Q: What does r²SCAN give for a neutral Al interstitial in GaAl5P6 (Pm) (24-atom cell)?
A: The theoretical largest energy gap near the Fermi level is 0.889 eV and the theoretical energy gap between occupied and unoccupied states is 0.000 eV.